| formula | space group | system | functional | result |
|---|---|---|---|---|
| Nd3BeAlS7 | P63 | - | DFT (r2SCAN) | volume 21.6 Å³/atom |
| Mg5Cd2NiO8 | P4/mmm | - | r²SCAN+U | shear modulus 91 GPa; Young's modulus 230 GPa |
| Hf5O9S | Pca21 | - | DFT (r2SCAN) | net moment 0.00 μB/atom |
| MnInCrS4 | Imma | - | DFT (r2SCAN) | density 4.10 g/cm³; energy above competing phases 24 meV/atom; cohesive energy 3.97 eV/atom |
| MgZrSb | P4/nmm | - | r²SCAN+rVV10 | volume 23.1 Å³/atom |
| AlSbTeO6 | P312 | - | r²SCAN+D4 | net moment 0.00 μB/atom |
| NaLiTe | Pnma | - | optB86b-vdW | density 3.59 g/cm³; energy above competing phases -26 meV/atom |
| Sn3O4 | P21/c | - | r²SCAN+rVV10 | density 6.18 g/cm³; energy above competing phases 25 meV/atom; cohesive energy 4.76 eV/atom |
| Zn3Al2Sn3As8 | I-43m | - | r²SCAN+rVV10 | density 5.12 g/cm³; energy above competing phases 39 meV/atom; cohesive energy 3.26 eV/atom |
| TlInSb2 | I-42d | - | r²SCAN+rVV10 | volume 35.7 Å³/atom |
| La16Au23Al7SiI | P1 | - | DFT (r2SCAN) | energy of formation -0.85 eV/atom |
| Ta2Nb2SnC2 | P63/mmc | nonmagnetic calculation | DFT (r2SCAN) | density 11.02 g/cm³; cohesive energy 7.27 eV/atom; states at Fermi level 0.545 per eV per atom |
| TlAg15Mg8Ge8Se32 | P-4 | - | hybrid DFT (HSE06) | volume 26.5 Å³/atom |
| Ti2TaAuC2 | P63/mmc | (0001) surface | DFT (r2SCAN) | surface energy 1.70 J/m2 |
| Mg6BeB14O26F4 | F23 | - | DFT (r2SCAN) | volume 8.8 Å³/atom |
| Pb6Y2HfSn2Te13 | P-1 | - | r²SCAN+rVV10 | density 7.02 g/cm³; cohesive energy 3.79 eV/atom |
| Lu3TaV7SiO24 | P1 | - | hybrid DFT (HSE06) | theoretical least direct gap 2.53 eV; density 5.81 g/cm³; energy above competing phases 117 meV/atom |
| MgCuGa2 | P4/mmm | (103) surface | DFT (r2SCAN) | work function 4.14 eV |
| MgV2O6·2H2O | C2/m | - | r²SCAN+rVV10 | density 2.99 g/cm³; energy above competing phases 16 meV/atom; cohesive energy 4.96 eV/atom |
| Sc6C4O | C2/m | (131) surface | DFT (r2SCAN) | surface energy 1.27 J/m2 |
| Co2Ni8Pt5 | C2/m | - | DFT (r2SCAN) | energy of formation -0.04 eV/atom |
| K2SbH | P31 | - | r²SCAN+rVV10 | density 2.31 g/cm³; energy above competing phases 37 meV/atom; cohesive energy 2.17 eV/atom |
| Li12InAl3Sb8 | P-4 | - | HSE06 with spin-orbit coupling | theoretical band gap 1.31 eV |
| Ni2V2O7 | C2/m | - | r²SCAN+rVV10 | bulk modulus 140 GPa |
| Be3In2Si6O18 | P6/mcc | - | hybrid DFT (HSE06) | theoretical least direct gap 5.90 eV |
| Ta3NbN4 | P-62m | - | DFT (r2SCAN) | theoretical band gap 0.00 eV |
| Mo3Si4 | I4/mmm | (103) surface | DFT (r2SCAN) | work function 4.90 eV |
| SrCaCdF6 | P4/nmm | - | DFT (r2SCAN) | density 4.62 g/cm³; energy above competing phases 18 meV/atom; cohesive energy 4.76 eV/atom |
| Pd4Pt4Bi | I4/mmm | (411) surface | DFT (r2SCAN) | surface energy 1.45 J/m2 |
| MnCoNiGe | P21/m | - | DFT (r2SCAN) | shear modulus 63 GPa; Young's modulus 167 GPa |
| Zr3PS4 | R-3m | - | DFT (r2SCAN) | volume 22.4 Å³/atom |
| MgSc4Al6O16 | Cm | - | DD-r²SCANH | theoretical band gap 7.68 eV |